First-principles data

PBEsol+SOC gives Be₅Zr (P6/mmm) an E_f of -0.25 eV atom⁻¹. DFT-PBEsol gives Ga3NPSb (P3m1) (at 2 GPa) a lowest q = 0 optical phonon frequency ν_opt (minus sign if imaginary) of 41.68 cm⁻¹. DFT-PBEsol predicts that Cd₅MgSe₃Te₃ (P3m1) (remark: doubtful) has a phonon thermal conductivity perpendicular to the c-axis at 300 K of 3.813 W m⁻¹ K⁻¹. DD-RSH-CAM gives LaLuO₃ (lanthanum lutetium oxide) (R3̄) a calculated lowest direct bandgap of 7.132 eV. Experiment gives LaLuO3 (perovskite, Pnma) an optical gap of 5.6 eV. DFT-PBEsol predicts that ScAu₅Si (P4/mmm) (remark: without LO-TO splitting) has a highest phonon wavenumber at q = 0 (without LO–TO splitting) of 259 cm⁻¹. DD-RSH-CAM gives ordered Rb₀.₅K₀.₅SbS₂ (C2) (-0.8% biaxial strain in the (001) plane) a calculated lowest direct bandgap of 3.024 eV. rVV10 gives Ta2PtAl3 (R-3m) an average volume per atom of 15.9 Å3/atom. DFT-PBEsol gives NbRh₅ (Cmmm) (-2.4% biaxial strain in the (001) plane) a mean density of states in a window of roughly ±0.2 eV centred on EF of 0.796 states/eV per atom, an E_strain of 24.96 meV/atom and an average in-plane stress (σxx + σyy)/2 (tensile > 0) of -12.33 GPa. WC predicts that Ta₂Nb₄Mo₃W₃ (I4/mmm) (remark: doubtful: it includes the strain energy of another functional's geometry) has a ΔE_mix vs. P4/mmm TaNb₂Mo₃ and P4/mmm TaNb₂W₃ of 0.627 meV/atom. DFT-PBEsol gives Y₃CuSnS₇ (P6₃) a static k value of 16.6. PET-OMAD-S (machine-learned potential) predicts that KCdBiCl₆ (P312) has an average volume per atom of 31.0 Å3/atom. TASK predicts that Ca₆ZrO₈ (Fm3̄m) has a calculated energy band gap of 5.64 eV.